crystal; space group; functional; enthalpy of formation [eV/atom]
LaPtZn2Si; Imm2, No. 44; r²SCAN; -0.7